DFT results

## LuCoIrGe2 in I-4m2, +1.5% biaxial strain in the (001) plane
hybrid DFT (HSE06) results
density of states within about 0.2 eV of the Fermi level: 0.224 states/eV per atom
energy relative to the unstrained cell: 6.208 meV/atom
mean in-plane stress, positive in tension: 4.015 GPa